| compound | space group | system | theory | remark | result | lab value |
|---|---|---|---|---|---|---|
| Ta8AlGaGe2 | P422, tetragonal | - | HSE06 | - | density of states within about 0.4 eV of the Fermi level 0.431 states/eV per atom | - |
| Rb3BiF6 | R3, rhombohedral | - | SevenNet-l3i5 (machine-learned potential) | - | energy of formation -2.72 eV/atom | - |
| KNa2P | R3m, rhombohedral | - | PET-MAD-S 1.6 (machine-learned potential) | - | energy of formation -0.38 eV/atom | - |
| Zr6Al2GaC3 | C2/m | - | BEEF-vdW | - | theoretical band gap 0.00 eV | - |
| CdZn3Hg2S5Se | Cm | - | LDA | - | volume 21.9 Å³/atom | - |
| YN | P63/mmc | - | PBEsol | doubtful | static permittivity 68.6 | - |
| VTa2 | P-3m1, trigonal | - | HSE06 | doubtful: it includes the strain energy of another functional's geometry | energy of formation 0.06 eV/atom | - |
| Na2In2SiGe3O12 | P1, triclinic | - | PBEsol | - | energy of formation -1.93 eV/atom | - |
| ZrIrPdAl | F-43m, cubic | - | PET-MAD-S 1.6 (machine-learned potential) | - | volume 16.2 Å³/atom | - |
| Sc2GaZr3N6 | C2/m, monoclinic | - | PBEsol | - | volume 11.3 Å³/atom | - |
| D022 TaAl3 | I4/mmm | -1% biaxial strain in the (001) plane | MACE-MPA-0 (machine-learned potential) | - | energy relative to the unstrained cell 3.728 meV/atom; mean in-plane stress, positive in tension -4.000 GPa | - |
| Sr2ScO3Cl | P4/nmm | +3% uniaxial strain along [110] | r2SCAN | without LO-TO splitting | top optical phonon 666 cm-1 | - |
| ordered Hg0.2Zn0.8S | I-4, tetragonal | (001) in-plane biaxial strain of -0.8% | SevenNet-0 (machine-learned potential) | - | volume 21.3 Å³/atom | - |
| Sc2Ni2Si | Immm, orthorhombic | (001) in-plane biaxial strain of -0.75% | HSE06 | - | lowest optical phonon at the zone centre (negative if imaginary) 164.4 cm⁻¹ | - |
| tungstenite (tungsten disulfide) | P63/mmc, hexagonal | +1.2% shear, axes [0001] and [11-20] | GFN1-xTB (tight binding) | doubtful: it relaxed to a cell whose proportions differ from the given one's by over 8% | energy relative to the unstrained cell 0.099 meV/atom; shear stress 0.150 GPa | - |
| InAu2AsS4 | P1 | at 4 GPa | PBEsol | - | lowest optical phonon at the zone centre (negative if imaginary) 43.34 cm⁻¹ | - |
| calcium metavanadate | C2/m, monoclinic | - | PBEsol | - | energy of formation -2.68 eV/atom | formation enthalpy -2329.3 kJ/mol (single crystal, 298 K) |
| Sc5AlN6 | P2/m, monoclinic | - | PBEsol | - | energy of formation -1.92 eV/atom | - |
| PdIn2 | I4/mcm | -0.8% biaxial strain in the (100) plane | PBEsol | without LO-TO splitting | top optical phonon 215 cm-1 | - |
| Si6CGe5 | C2 | - | HISS+SOC | - | theoretical band gap 0.94 eV | - |
| ordered GeSe0.5Te0.5 | R3m, rhombohedral | (0001) in-plane biaxial strain of +3% | LDA | - | volume 25.9 Å³/atom | - |
| MgZr3 | I4/mmm, tetragonal | (001) in-plane biaxial strain of -0.75% | PBEsol | without LO-TO splitting | top optical phonon 275 cm-1 | - |
| LiCuS | F-43m, cubic | - | PBEsol | doubtful | static permittivity 11.4 | - |
| KInO2 | P63/mmc, hexagonal | (11-20) in-plane biaxial strain of -1% | r2SCAN | - | static permittivity 9.3 | - |